Calculated properties

When rhombohedral TaVMoC$_2$ (space group R3m) is calculated with DFT-PBEsol (remark: without LO-TO splitting), the highest optical phonon frequency at Γ is 676 1/cm.